## Au5 Cu4 Ga2 (100) surface (C2/m), thickness t = 4.3 Å
r²SCAN results
remark: doubtful
DOS near EF (about ±0.2 eV): 0.270 states/eV per atom

## Pd2 Te3 (10-10) surface (P-3m1), thickness t = 10.6 Å
r²SCAN results
DOS near EF (about ±0.2 eV): 0.316 states/eV per atom

## Mo1 Pt5 V4 (P4/mmm)
HSE results
DOS near EF (about ±0.2 eV): 0.474 states/eV per atom

## Au1 Mn4 N2 Ni1 (11-20) surface (P-6m2), thickness t = 7.0 Å
GGA-PBEsol results
DOS near EF (about ±0.2 eV): 0.823 states/eV per atom
degree of spin polarisation around EF: -25.32 %
maximum site-projected spin moment: 2.730 Bohr magnetons

## Sb1 Sc2 Te1 (11-20) surface (R-3m), thickness t = 4.1 Å
GGA-PBEsol results
DOS near EF (about ±0.2 eV): 0.833 states/eV per atom

## Ag3 Au1 La3 (Imm2)
HSE results
DOS near EF (about ±0.2 eV): 0.684 states/eV per atom

## Nb8 Rh1 (110) surface (I4/mmm), thickness t = 13.7 Å
GGA-PBEsol results
DOS near EF (about ±0.2 eV): 0.907 states/eV per atom

## Mg2 Pd2 Sc1 (11-20) surface (P-3m1), thickness t = 9.0 Å
TM results
DOS near EF (about ±0.2 eV): 0.581 states/eV per atom